First-principles data

HSE06 hybrid DFT predicts that orthorhombic O4SnW has a longest Sn bond length in the first coordination shell of 2.377 Å.

HSE06+D3 gives H16O4P2Sn6 in No. 2 a longest Sn bond length in the first coordination shell of 1.714 Å.